bare Mo(110), C atom (bonded to O and 3 C; C-O 1.44 Å, C-C 1.53 Å; one of 3 alike) of intact adsorbed Hf(OtBu)4, coverage 0.65 per nm²
functional: r2SCAN+rVV10
height above the topmost non-hydrogen atom of the adsorbate-free surface: 3.2 Å

fluorinated (1̄11) surface of monoclinic HfO₂ with 18.3 F atoms per nm², F atom (bonded to W; F-W 1.83 Å; one of 4 alike) of intact adsorbed WF6, θ = 0.76 nm⁻²
functional: r2SCAN+rVV10
remark: the surface is metastable, as it has a lower form; a bond of the surface opens
height above the topmost non-hydrogen atom of the adsorbate-free surface: 1.5 Å

p(2×2)-O/Ir(111) (0.25 ML, fcc hollow), Cl atom (in Cl4Mo; bonded to Mo, and to Ir of the surface; Cl-Mo 2.50 Å, Cl-surface Ir 2.40 Å; one of 2 alike) of reacted MoCl5 (split into Cl4Mo (on Ir and O) and Cl (on Ir)), θ = 0.98 nm⁻²
functional: r2SCAN+rVV10
remark: other products may be lower
height above the topmost non-hydrogen atom of the adsorbate-free surface: 1.1 Å

pristine AlN (101̄0) facet, C atom (bonded to O and W; C-O 1.14 Å, C-W 2.05 Å; one of 2 alike) of intact adsorbed W(CO)6, θ = 1.08 nm⁻²
functional: r2SCAN+rVV10
remark: at best metastable, as a reacted form is lower; a bond of the surface opens
height above the topmost non-hydrogen atom of the adsorbate-free surface: 4.5 Å

pristine β-Si₃N₄(0001), C atom (bonded to N and 3 C; C-N 1.48 Å, C-C 1.54 to 1.57 Å) of intact adsorbed W(NtBu)2(NMe2)2, θ = 0.67 nm⁻²
functional: r2SCAN+rVV10
remark: the surface is metastable, as it has a lower form; partly dissociated, with a bond stretched by over 18%
height above the topmost non-hydrogen atom of the adsorbate-free surface: 4.3 Å

(111) face of silicon whose topmost atoms each carry a single hydrogen atom, F atom (bonded to Ta; F-Ta 1.84 Å) of intact adsorbed TaF5, θ = 0.87 nm⁻²
functional: r2SCAN+rVV10
height above the topmost non-hydrogen atom of the adsorbate-free surface: 5.3 Å

adsorbate-free (100) surface of Si₀.₅Ge₀.₅ with p(2×2)-ordered tilted dimers, Cl atom (bonded to Si; Cl-Si 2.20 Å) of intact adsorbed Si2Cl6, θ = 0.82 nm⁻²
functional: r2SCAN+rVV10
remark: one random arrangement of the alloy; at best metastable, as a reacted form is lower
height above the topmost non-hydrogen atom of the adsorbate-free surface: 1.2 Å

hydroxylated monoclinic ZrO2(-111), with 4.5 bridging OH per nm², Hf atom (bonded to 3 N and 2 C, and to 2 O of the surface) of intact adsorbed HfCp(NMe2)3, coverage 0.75 per nm²
functional: r2SCAN+rVV10
remark: partly dissociated, with a bond stretched by over 18%; at best metastable, as a reacted form is lower; a bond of the surface opens
height above the topmost non-hydrogen atom of the adsorbate-free surface: 1.5 Å

clean rutile TiO₂(110) surface, Cl atom (in Cl3Si; bonded to Si; Cl-Si 2.05 Å; one of 2 alike) of the adsorbed product of the step Si2Cl6 → SiCl3* + SiCl3* (SiCl3 = trichlorosilyl), θ = 0.87 nm⁻²
functional: r2SCAN+rVV10
remark: the product may have lower forms
height above the topmost non-hydrogen atom of the adsorbate-free surface: 2.6 Å